Calculated properties

Compound  System  Method  Remark  Result
tetragonal-phase ZrO2 with space group P42/nmc  clamped to the polar phase's (111) plane at -3% biaxial strain, in its own lowest orientation  r2SCAN+rVV10  the tetragonal cell is distorted, and is tetragonal only on average  ECN(Zr) 6.1; mean bond length of zirconium atoms 2.127 angstrom; ECN(O) 3.1; mean bond length of oxygen atoms 2.130 angstrom
non-polar orthorhombic (Pbcn) HfO2 with Zr on 50% of the cation sites, with the dopants filling adjacent cation planes in turn, normal to the polar phase's c axis  stress-free, Hf16Zr16O64 cell  r2SCAN+rVV10  -  ECN(Zr) 5.8; mean bond length of zirconium atoms 2.095 angstrom; ECN(Hf) 5.8; mean bond length of hafnium atoms 2.082 angstrom; ECN(O) 2.9; mean bond length of oxygen atoms 2.088 angstrom